Computed values

r2SCAN+rVV10 run on BaLaCuSe3 [Pnma], (101) surface (remark: about 0.9 eV less on a face of like energy) finished: E_vac − E_CBM (semilocal DFT) = 4.03 eV, ionization energy (IE) calculated with a semilocal XC functional = 5.42 eV
r2SCANh run on AgMg2GaTe4 [I-42m] finished: ΔEf = -0.7 eV atom⁻¹
HSE06 run on BiCuP2S6 [P-1] finished: computed Eg = 1.9 eV
HSE06 run on Ti2Ge [P-62m] finished: computed Eg = 0.0 eV
RPBE run on Mo3Se3Br(10-11) slab [R-3] (remark: on (10−11), next to Mo) finished: activation barrier Ea for dissociating gaseous CO2 on the surface, calculated with the RPBE functional = 2.404 eV, RPBE energy of the CO2 dissociation transition state relative to the gas-phase molecule and clean surface = 2.40 eV, dissociative chemisorption energy of CO2 with fragments on neighbouring sites at the RPBE level = 1.58 eV
r²SCAN run on kyanite (Al2SiO5) [P-1] finished: maximum eigenvalue of the hole effective-mass tensor = 4.89 m_e, splitting between the top two valence bands at the VBM = 0.39 eV, minimum splitting between the top two valence bands near the VBM = 0.03 eV, absolute VBM offset between spin channels = 0.00 eV
the study of doping limits (r2SCAN, against HSE06's band edges) run on Ca4AsI5 [C2/m] finished: n-type doping limit below the CBM = -0.59 eV, p-type doping limit above the VBM = 0.42 eV
r²SCAN run on Fe5Pt6Al [Cmmm] finished: magnetization M = 1.5 μB/atom
r²SCAN run on LaFe3Al2(221) slab [Cmmm] finished: E_vac − EF = 3.5 eV
HSE06 run on Cs2Te3 [Cmc21] finished: computed Eg = 1.2 eV
HSE06 run on Cu4CdZnSn2S8 [P-42m] finished: computed Eg = 1.2 eV
r2SCAN+rVV10 run on RuIn32As7P24 [P1] finished: crystallographic density Dx = 5.07 g cm⁻³, energy above the lowest-energy combination of other phases = 69 meV/atom, E_coh = 3.38 eV atom⁻¹
HSE06 run on MgInAlTe4 [I-4] finished: computed Eg = 2.2 eV
r²SCAN run on Y16SnRu15O48 [P-1] (remark: the magnetic order is undecided) finished: magnetization M = 0.2 μB/atom
r²SCAN run on AlTi2V2N3(10-11) slab [P63/mmc] finished: surface energy per unit area = 2.0 J/m^2
G₀W₀@r2SCAN, before the exciton run on Mg2ZnO3 [P-3m1] finished: computed G0W0 band gap without excitonic effects = 5.93 eV
r²SCAN run on ErRh3Ge7 [R-3c] finished: ΔEf = -0.5 eV atom⁻¹
r2SCAN+rVV10 run on WC-type ZrS [P-6m2] finished: magnetization M = 0.0 μB/atom
HSE06 run on CaSeO4 [I41/a] finished: magnetization M = 0.0 μB/atom
r2SCANh run on LuBiO4 [P4/nbm] finished: ΔEf = -2.2 eV atom⁻¹
r²SCAN run on ordered Hf0.25Zr0.75C [Pm-3m], isolated Nb solute atom finished: Nb solution enthalpy = -1.56 eV, Nb dissolution enthalpy under solute-saturated conditions = -0.09 eV, lattice volume change per dissolved niobium atom = -4.3 Å3
an optimally tuned hybrid with spin-orbit coupling run on Cu2ZnSiSe2S2 [C2] finished: computed Eg = 2.7 eV
a hydrogen-like model (on r2SCAN+rVV10's band mass) run on kawazulite (Bi2Te2Se), H(i) center (remark: a hydrogen-like estimate) finished: ionisation energy of the defect's deepest level with respect to the closer band edge = 0.00 eV, donor ionisation energy (EC − ED) = 0.00 eV
r²SCAN run on Zr8Pd3Ag [P4/mmm], (001) surface finished: r²SCAN ΔE_ads(F) = -2.201 eV
r2SCAN+rVV10 run on Ge3Te2Se [P-3m1] finished: computed minimum direct band gap = 0.15 eV
r²SCAN run on CoNi7Si8 [P-1], isolated Al solute atom finished: Al solution enthalpy = -0.41 eV, Al dissolution enthalpy under solute-saturated conditions = 0.34 eV, lattice volume change per dissolved aluminum atom = 1.6 Å3
r²SCAN run on InSnTe [R-3m] finished: computed Eg = 0.1 eV
r²SCAN run on Mn2ZnGa [P4/mmm] finished: bulk modulus B = 90 GPa
r²SCAN run on Ag8Mg3Ga4TaF28 [P1] (remark: the magnetic order is undecided) finished: magnetization M = 0.0 μB/atom
r2SCAN+rVV10 run on CaHgO2 [R-3m] finished: computed Eg = 1.0 eV
r²SCAN run on SrAg4In8(100) slab [I4/mmm] finished: non-dissociative H2 adsorption energy with the r2SCAN functional = -0.10 eV
the study of adsorption in HSE06+D4 (starting from r2SCAN's structures) run on Ba2Zn3Ge5 [P-4m2], (103) surface (remark: on one of two sides that nearly tie) finished: energy change on hydrogen adsorption using the HSE06 hybrid functional with Grimme's D4 dispersion = -0.28 eV